At the rev-vdW-DF2//r²SCAN+rVV10 level, the removal of one surface atom as CuCl2(g) on Cl-covered Cu(111) at a coverage of 9.1 Cl atoms/nm², starting from the clean surface (0.66 nm² cell) (remark: not checked against measurements; an upper bound) shows an energy cost of removal at the easiest site found, with any ligands abstracted from the surface of 1.70 eV.

At the harmonic transition-state theory on RPBE//rev-vdW-DF2 level, the reaction CH3CHO* → CH3CO* + H* on Ru/Si-terminated CsCl-type RuSi(110) shows a 200 °C forward rate constant, log10(k/s⁻¹) of 10.2, a 300 °C forward rate constant, log10(k/s⁻¹) of 10.8, a 400 °C forward rate constant, log10(k/s⁻¹) of 11.2, a log10 of the reverse rate constant in s⁻¹ at 300 °C, per site at unit coverages of 7.7 and a log10 of the reactive uptake coefficient per gas-surface collision at T = 300 °C of -8.3.

At the r²SCAN+rVV10 level, the band of the twist of SiH2 bonded to two O (one mode per cell) at the reacting site after the step O-SiH2I* + H2O → O-SiH2(OH)* + HI (earlier: SiH2I2 binds at O-H and loses I as HI) on Q³ α-cristobalite SiO2(101) surface (4.9 SiOH nm⁻²) (1.6 nm² cell) (remark: not checked against measurements; the product may have lower forms) shows an IR intensity per cell with the field normal to the surface of 2.4 km/mol.

According to DFT-r2SCAN, cobalt diffusion via vacancies in tantalum disilicide (space group P6222) (on Si's site, paired with a vacancy of Si) (remark: this method missed its lab check) has an Ea for diffusion at constant cv of 0.77 eV.

According to DFT-HSE06, tantalum incorporated on the hafnium sublattice in ferroelectric orthorhombic hafnium oxide (in its lowest form at each charge) (remark: not checked against measurements) has a (1+/0) donor level above the valence band of 4.67 eV, a dε(+1/0)/dP, referenced to the VBM of 10 meV/GPa and a pressure coefficient of EC − ε(+1/0) of -1 meV/GPa.

At the ωB97X-D3(BJ) level, the [WCl5···cyclo-(NHSiH2NHSiH2)]‡ transition state on the gas-phase pathway to W(NHSiH2NHSiH2Cl)Cl4 (doublet path; second reactant: a molecular model of a silazane ring of two Si; surface modeled: silicon nitride) shows an abs(ν_imag) of 122 cm^-1, a Hirshfeld fragment charge (first reactant) of -0.03 e and a Nα − Nβ on the first reactant fragment of 0.99.

At the DFT (LDA) level, scandium-doped wurtzite GaN (20.8% of cation sites) (stress-free, one quasi-random Ga38Sc10N48 cell, uniform polarization reversal through the layered hexagonal structure) (remark: not checked against measurements) shows a transition-state energy for polarization switching, relative to the initial polar state of 289.1 meV per formula unit and an energy difference between the reversed and initial states at fixed dopant positions of 0.7 meV per formula unit.

At the PBEsol (partly with r²SCAN force constants) + T-matrix and Boltzmann transport level, carbon incorporated on the phosphorus sublattice in zincblende gallium phosphide (charge -1, no free-carrier scattering, 1e20 defects/cm³) (remark: the same calculation in r2SCAN missed its lab check on dopants that give free carriers; the defect's scattering is probably a little low) shows a κ_lat at 300 K with boundary scattering (L = 20 nm) of 6.93 W m-1 K-1, a κ_lat at 300 K with boundary scattering (L = 100 nm) of 16.8 W m-1 K-1 and a κ_lat at 300 K with boundary scattering (L = 1000 nm) of 40.4 W m-1 K-1.